{"formula": "Sr3AgPtO6", "sg": "R-3c", "xc": "r2SCAN", "bulk modulus [GPa]": 111}
{"formula": "Sr2CrO4Cl", "sg": "Pbcm", "xc": "r²SCAN+U", "bulk modulus [GPa]": 54}
{"formula": "La6Bi5Sb", "sg": "C2/m", "xc": "r²SCAN+rVV10", "bulk modulus [GPa]": 54}
{"formula": "Mg2NiIr3Si4", "sg": "P-4m2", "xc": "r2SCAN", "bulk modulus [GPa]": 170}
{"formula": "Zr2In", "sg": "P63/mmc", "xc": "r2SCAN", "bulk modulus [GPa]": 104}
{"formula": "ZrTa5Nb4", "sg": "P4/mmm", "xc": "r2SCAN", "bulk modulus [GPa]": 172}
{"formula": "BaMgTiF7", "sg": "P21/c", "xc": "r²SCAN+U", "bulk modulus [GPa]": 61}
{"formula": "Ca2LaRh2", "sg": "Immm", "xc": "r2SCAN", "bulk modulus [GPa]": 53}